Relaxed structures from a DFT study of MoBr adsorbed on Si-terminated Mo3Si(110) precovered with 14.8 Si per nm²

They can include metastable forms and reference structures, such as a clean host or a free molecule. Learned potentials proposed many of the starting structures, and made any amorphous part.

A slab (BrMo49Si44), relaxed in rev-vdW-DF2 with the first 32 atoms held:
94
Lattice="11.9807 0 0 -3.9936 11.2955 0 0 0 25" pbc="T T F"
Si 5.99 0 6
Si 9.984 1.412 6
Si 1.997 2.824 6
Si 5.99 4.236 6
Si -1.997 5.648 6
Si 1.997 7.06 6
Si 5.99 8.472 6
Si -1.997 9.884 6
Mo 0.499 0.706 6.865
Mo 3.494 0.706 6.865
Mo -0.499 3.53 6.865
Mo 8.486 3.53 6.865
Mo 4.493 6.354 6.865
Mo 7.488 6.354 6.865
Mo 0.499 9.178 6.865
Mo 3.494 9.178 6.865
Mo 7.987 0.706 7.729
Mo 5.99 2.118 7.729
Mo 3.994 3.53 7.729
Mo 1.997 4.942 7.729
Mo 0 6.354 7.729
Mo -1.997 7.766 7.729
Mo 7.987 9.178 7.729
Mo 5.99 10.589 7.729
Mo 1.498 2.118 8.594
Mo 10.483 2.118 8.594
Mo 6.489 4.942 8.594
Mo 9.485 4.942 8.594
Mo 2.496 7.766 8.594
Mo 5.491 7.766 8.594
Mo -1.498 10.589 8.594
Mo 1.498 10.589 8.594
Si 0.01 0.012 9.446
Si 0.004 4.227 9.435
Si 4.005 5.647 9.446
Si 0 8.48 9.437
Si 3.991 9.873 9.435
Si 4 1.407 9.467
Si 7.984 2.825 9.45
Si 7.985 7.063 9.461
Mo 9.461 0.659 10.301
Mo 6.52 0.761 10.329
Mo 5.471 3.473 10.332
Mo 2.532 3.571 10.305
Mo 1.471 6.295 10.308
Mo -1.48 6.403 10.313
Mo -2.536 9.134 10.32
Mo 6.545 9.237 10.299
Mo 1.977 0.73 11.136
Mo 9.972 3.544 11.094
Mo 1.987 9.186 11.131
Mo -0.046 2.109 11.172
Mo 7.981 4.947 11.155
Mo 6.009 6.367 11.15
Mo 3.97 7.752 11.152
Mo -0.023 10.6 11.2
Mo 0.373 4.811 12.116
Mo 3.598 5.053 12.14
Mo -0.383 7.877 12.102
Mo 4.372 10.454 12.091
Mo 4.398 2.031 12.231
Mo 7.604 2.252 12.182
Mo 7.58 10.727 12.192
Mo 8.44 7.714 12.253
Si 6.008 8.622 12.64
Si 1.989 2.938 12.688
Si -2.073 9.84 12.732
Si 6.055 0.144 12.752
Si 9.882 1.207 12.752
Si 5.927 4.141 12.769
Si -1.913 5.79 12.759
Si 1.919 6.855 12.75
Si -0.924 3.178 13.562
Si 4.924 6.638 13.631
Si 3.023 8.81 13.582
Si 1.109 0.903 13.696
Si 8.6 4.163 13.656
Si 0.726 9.507 13.704
Si 3.434 0.255 13.812
Si 7.217 6.094 13.774
Si 7.929 0.348 14.326
Si 3.59 3.657 14.333
Si 0.042 6.227 14.345
Si -1.605 8.052 14.346
Si 7.376 9.442 14.482
Si 6.728 2.586 14.603
Si 0.968 3.975 14.783
Si 3.005 5.978 14.821
Si 4.884 9.495 14.788
Si 11.094 0.474 14.851
Mo 9.214 2.294 15.025
Si 4.59 1.785 15.262
Si 8.35 7.504 15.376
Br 9.446 2.775 17.415

A slab (BrMo49Si44), relaxed in rev-vdW-DF2 with the first 32 atoms held:
94
Lattice="11.9807 0 0 -3.9936 11.2955 0 0 0 25" pbc="T T F"
Si 5.99 0 6
Si 9.984 1.412 6
Si 1.997 2.824 6
Si 5.99 4.236 6
Si -1.997 5.648 6
Si 1.997 7.06 6
Si 5.99 8.472 6
Si -1.997 9.884 6
Mo 0.499 0.706 6.865
Mo 3.494 0.706 6.865
Mo -0.499 3.53 6.865
Mo 8.486 3.53 6.865
Mo 4.493 6.354 6.865
Mo 7.488 6.354 6.865
Mo 0.499 9.178 6.865
Mo 3.494 9.178 6.865
Mo 7.987 0.706 7.729
Mo 5.99 2.118 7.729
Mo 3.994 3.53 7.729
Mo 1.997 4.942 7.729
Mo 0 6.354 7.729
Mo -1.997 7.766 7.729
Mo 7.987 9.178 7.729
Mo 5.99 10.589 7.729
Mo 1.498 2.118 8.594
Mo 10.483 2.118 8.594
Mo 6.489 4.942 8.594
Mo 9.485 4.942 8.594
Mo 2.496 7.766 8.594
Mo 5.491 7.766 8.594
Mo -1.498 10.589 8.594
Mo 1.498 10.589 8.594
Si 3.998 1.395 9.432
Si -0.015 4.238 9.442
Si 0.002 8.479 9.438
Si 3.995 9.874 9.448
Si 7.989 11.284 9.423
Si 7.986 2.835 9.471
Si 4.001 5.663 9.469
Si 7.977 7.052 9.477
Mo 9.426 0.662 10.284
Mo 6.53 0.77 10.33
Mo 5.449 3.499 10.307
Mo 2.536 3.603 10.315
Mo 1.466 6.275 10.332
Mo -1.482 6.385 10.32
Mo -2.539 9.117 10.318
Mo 6.532 9.225 10.303
Mo -0.018 2.117 11.034
Mo 1.991 0.732 11.086
Mo 2.012 9.18 11.101
Mo 9.959 3.504 11.205
Mo 7.979 4.935 11.186
Mo 6.002 6.358 11.178
Mo 3.991 7.763 11.183
Mo 0.006 10.593 11.227
Mo 4.381 2.024 12.091
Mo -0.386 7.858 12.097
Mo 7.594 10.747 12.137
Mo 0.382 4.771 12.204
Mo 4.402 10.515 12.162
Mo 7.5 2.221 12.302
Mo 3.524 5.026 12.283
Mo 8.43 7.721 12.311
Si 9.964 1.327 12.622
Si 1.998 2.85 12.649
Si 6.089 0.054 12.728
Si 5.883 4.145 12.743
Si 1.893 6.97 12.739
Si 6.019 8.663 12.701
Si -2.064 9.843 12.68
Si -1.985 5.754 12.753
Si 1.187 0.792 13.566
Si 4.851 6.721 13.632
Si 3.152 8.809 13.635
Si 3.533 0.173 13.745
Si 0.809 9.41 13.691
Si -1.114 3.422 13.767
Si 8.512 4.016 13.808
Si 7.196 6.036 13.765
Si -0.215 6.392 14.319
Si 5.496 1.636 14.448
Si 3.61 3.177 14.412
Si -1.746 8.19 14.38
Si 8.538 0.651 14.452
Si 1.701 5.131 14.514
Si 7.333 9.612 14.511
Si 11.066 0.861 14.784
Si 4.901 9.659 14.949
Mo 0.941 2.777 14.959
Si 3.894 5.356 15.3
Si 8.207 7.581 15.341
Si 7.484 2.518 15.367
Br 1.37 2.532 17.367

A slab (BrMo49Si44), relaxed in rev-vdW-DF2 with the first 32 atoms held:
94
Lattice="11.9807 0 0 -3.9936 11.2955 0 0 0 25" pbc="T T F"
Si 5.99 0 6
Si 9.984 1.412 6
Si 1.997 2.824 6
Si 5.99 4.236 6
Si -1.997 5.648 6
Si 1.997 7.06 6
Si 5.99 8.472 6
Si -1.997 9.884 6
Mo 0.499 0.706 6.865
Mo 3.494 0.706 6.865
Mo -0.499 3.53 6.865
Mo 8.486 3.53 6.865
Mo 4.493 6.354 6.865
Mo 7.488 6.354 6.865
Mo 0.499 9.178 6.865
Mo 3.494 9.178 6.865
Mo 7.987 0.706 7.729
Mo 5.99 2.118 7.729
Mo 3.994 3.53 7.729
Mo 1.997 4.942 7.729
Mo 0 6.354 7.729
Mo -1.997 7.766 7.729
Mo 7.987 9.178 7.729
Mo 5.99 10.589 7.729
Mo 1.498 2.118 8.594
Mo 10.483 2.118 8.594
Mo 6.489 4.942 8.594
Mo 9.485 4.942 8.594
Mo 2.496 7.766 8.594
Mo 5.491 7.766 8.594
Mo -1.498 10.589 8.594
Mo 1.498 10.589 8.594
Si -0.001 0.01 9.448
Si 3.992 1.404 9.438
Si 4.009 5.646 9.442
Si -0.004 8.489 9.433
Si 3.991 9.895 9.424
Si 7.997 2.831 9.478
Si -0.008 4.22 9.469
Si 7.989 7.049 9.47
Mo 9.443 0.658 10.303
Mo 6.532 0.765 10.319
Mo 5.476 3.499 10.321
Mo 2.529 3.609 10.331
Mo 1.459 6.281 10.314
Mo -1.455 6.384 10.307
Mo -2.537 9.114 10.33
Mo 6.547 9.223 10.284
Mo 4.011 7.766 11.036
Mo 1.981 0.702 11.102
Mo 2.002 9.152 11.087
Mo 0.002 2.121 11.182
Mo 9.973 3.527 11.178
Mo 7.996 4.95 11.185
Mo 6.016 6.381 11.202
Mo -0.005 10.584 11.226
Mo 4.379 2.022 12.095
Mo -0.388 7.859 12.091
Mo 4.386 10.434 12.14
Mo 3.613 5.109 12.207
Mo 7.579 10.663 12.161
Mo 7.543 2.167 12.304
Mo 0.471 4.858 12.282
Mo 8.472 7.662 12.301
Si 1.995 7.033 12.649
Si 6.01 8.559 12.621
Si 6.057 0.043 12.684
Si 9.955 1.222 12.7
Si 2.097 2.912 12.734
Si -1.889 5.74 12.745
Si -2.095 9.828 12.727
Si 5.978 4.129 12.755
Si 0.835 1.077 13.637
Si -0.847 3.156 13.63
Si 2.805 9.092 13.566
Si 3.179 0.474 13.69
Si 0.459 9.71 13.745
Si 8.788 3.846 13.758
Si 7.461 5.863 13.805
Si 5.107 6.464 13.763
Si 4.194 3.475 14.312
Si 5.755 1.711 14.375
Si 0.385 6.708 14.414
Si 8.654 0.27 14.516
Si 2.291 4.752 14.517
Si -1.501 8.246 14.45
Si 7.441 9.221 14.453
Si 4.909 9.023 14.784
Si 11.083 0.208 14.955
Mo 3.054 7.105 14.958
Si 7.783 2.306 15.341
Si 0.097 4.528 15.299
Si 8.492 7.352 15.367
Br 2.629 7.342 17.367

A slab (BrMo49Si44), relaxed in rev-vdW-DF2 with the first 32 atoms held:
94
Lattice="11.9807 0 0 -3.9936 11.2955 0 0 0 25" pbc="T T F"
Si 5.99 0 6
Si 9.984 1.412 6
Si 1.997 2.824 6
Si 5.99 4.236 6
Si -1.997 5.648 6
Si 1.997 7.06 6
Si 5.99 8.472 6
Si -1.997 9.884 6
Mo 0.499 0.706 6.865
Mo 3.494 0.706 6.865
Mo -0.499 3.53 6.865
Mo 8.486 3.53 6.865
Mo 4.493 6.354 6.865
Mo 7.488 6.354 6.865
Mo 0.499 9.178 6.865
Mo 3.494 9.178 6.865
Mo 7.987 0.706 7.729
Mo 5.99 2.118 7.729
Mo 3.994 3.53 7.729
Mo 1.997 4.942 7.729
Mo 0 6.354 7.729
Mo -1.997 7.766 7.729
Mo 7.987 9.178 7.729
Mo 5.99 10.589 7.729
Mo 1.498 2.118 8.594
Mo 10.483 2.118 8.594
Mo 6.489 4.942 8.594
Mo 9.485 4.942 8.594
Mo 2.496 7.766 8.594
Mo 5.491 7.766 8.594
Mo -1.498 10.589 8.594
Mo 1.498 10.589 8.594
Si 3.991 1.402 9.426
Si 3.998 5.666 9.432
Si 7.992 7.063 9.448
Si 0.003 0.001 9.453
Si 8.005 2.82 9.458
Si -0.011 4.233 9.469
Si -0.009 8.49 9.452
Si 3.994 9.86 9.451
Mo 9.449 0.647 10.294
Mo 6.541 0.752 10.311
Mo 5.476 3.482 10.301
Mo 2.508 3.58 10.3
Mo 1.464 6.302 10.322
Mo -1.457 6.41 10.312
Mo -2.549 9.115 10.329
Mo 6.513 9.218 10.318
Mo 1.996 0.704 11.145
Mo 7.979 4.944 11.112
Mo 6.002 6.354 11.099
Mo 2.005 9.181 11.107
Mo 0.009 2.119 11.173
Mo 9.984 3.546 11.189
Mo 4.001 7.763 11.217
Mo 0.02 10.597 11.191
Mo 4.394 1.997 12.055
Mo 3.616 5.032 12.085
Mo 7.541 2.202 12.213
Mo 8.342 7.615 12.237
Mo -0.441 7.888 12.174
Mo 4.431 10.481 12.184
Mo 7.616 10.687 12.164
Mo 0.489 4.868 12.273
Si 6.114 0.073 12.724
Si 9.975 1.257 12.661
Si -1.982 5.759 12.696
Si 1.881 7.013 12.729
Si -2.058 9.766 12.713
Si 2.102 2.957 12.76
Si 5.875 4.082 12.75
Si 6.039 8.638 12.777
Si 3.204 0.406 13.64
Si 0.864 1.136 13.615
Si 7.358 5.638 13.626
Si 4.768 6.658 13.559
Si 3.031 8.876 13.613
Si 0.788 9.592 13.637
Si -0.742 3.179 13.683
Si 8.884 3.741 13.737
Si 5.759 1.843 14.297
Si 3.951 3.437 14.31
Si 2.386 5.312 14.365
Si -0.436 6.566 14.402
Si 8.029 9.329 14.355
Si 8.761 0.377 14.541
Si 9.079 7.072 14.747
Si 11.197 0.194 14.924
Si -1.163 8.968 14.858
Si 4.868 9.34 14.95
Mo 6.596 7.457 15.027
Si 0.382 4.571 15.333
Si 7.766 2.357 15.367
Br 6.131 6.809 17.35

A slab (Mo48Si44), relaxed in rev-vdW-DF2 with the first 32 atoms held:
92
Lattice="11.9807 0 0 -3.9936 11.2955 0 0 0 25" pbc="T T F"
Si 5.99 0 6
Si 9.984 1.412 6
Si 1.997 2.824 6
Si 5.99 4.236 6
Si -1.997 5.648 6
Si 1.997 7.06 6
Si 5.99 8.472 6
Si -1.997 9.884 6
Mo 0.499 0.706 6.865
Mo 3.494 0.706 6.865
Mo -0.499 3.53 6.865
Mo 8.486 3.53 6.865
Mo 4.493 6.354 6.865
Mo 7.488 6.354 6.865
Mo 0.499 9.178 6.865
Mo 3.494 9.178 6.865
Mo 7.987 0.706 7.729
Mo 5.99 2.118 7.729
Mo 3.994 3.53 7.729
Mo 1.997 4.942 7.729
Mo 0 6.354 7.729
Mo -1.997 7.766 7.729
Mo 7.987 9.178 7.729
Mo 5.99 10.589 7.729
Mo 1.498 2.118 8.594
Mo 10.483 2.118 8.594
Mo 6.489 4.942 8.594
Mo 9.485 4.942 8.594
Mo 2.496 7.766 8.594
Mo 5.491 7.766 8.594
Mo -1.498 10.589 8.594
Mo 1.498 10.589 8.594
Si 0.009 0.002 9.441
Si 7.992 2.835 9.444
Si -0.004 4.234 9.432
Si 4.002 5.65 9.442
Si 0.005 8.484 9.447
Si 3.99 9.881 9.432
Si 4.002 1.404 9.467
Si 7.996 7.051 9.469
Mo 9.464 0.64 10.302
Mo 6.507 0.755 10.326
Mo 5.451 3.482 10.32
Mo 2.549 3.575 10.306
Mo 1.474 6.289 10.302
Mo -1.481 6.403 10.324
Mo -2.535 9.132 10.321
Mo 6.544 9.223 10.307
Mo 2.008 0.741 11.121
Mo -0.011 2.119 11.116
Mo 6.003 6.385 11.121
Mo 3.983 7.767 11.121
Mo 9.985 3.53 11.157
Mo 7.979 4.939 11.224
Mo 1.999 9.181 11.159
Mo -0.01 10.591 11.224
Mo 7.611 2.24 12.109
Mo 0.355 4.797 12.109
Mo -0.376 7.884 12.114
Mo 4.351 10.449 12.107
Mo 3.567 5.078 12.166
Mo 7.565 10.727 12.17
Mo 4.452 2.053 12.297
Mo 8.448 7.703 12.299
Si 9.896 1.257 12.71
Si 1.979 2.939 12.671
Si 5.898 4.201 12.711
Si 1.905 6.902 12.711
Si 5.975 8.59 12.669
Si -2.085 9.851 12.71
Si 6.049 0.118 12.76
Si -1.943 5.764 12.759
Si 1.099 0.877 13.634
Si 5.081 6.53 13.629
Si -1.012 3.222 13.701
Si 2.994 8.858 13.696
Si 3.41 0.29 13.819
Si 8.661 3.898 13.774
Si 7.39 5.945 13.812
Si 0.685 9.54 13.762
Si 7.974 0.629 14.283
Si -0.023 6.273 14.285
Si 6.49 2.552 14.436
Si 3.342 3.816 14.442
Si -1.533 8.183 14.42
Si 7.322 9.472 14.451
Si 11.036 0.662 14.784
Si 0.869 4.112 14.807
Si 3.044 6.306 14.784
Si 4.855 9.764 14.81
Si 4.399 1.904 15.311
Si 8.37 7.554 15.32
